First-principles data

Compound & Space group & Theory & Degree of spin polarisation around E$_{F}$ [%] & G$_{Hill}$ [GPa] & VRH-averaged elastic modulus E [GPa] & Stiffness matrix element C11 [GPa] & Stiffness matrix element C12 [GPa] & Stiffness matrix element C13 [GPa] \\
\hline
MnPd$_{8}$ & #139 & r2SCAN meta-GGA & -30.21 & 62.73 & 168.0 & 279.0 & 95.06 & 150.1 \\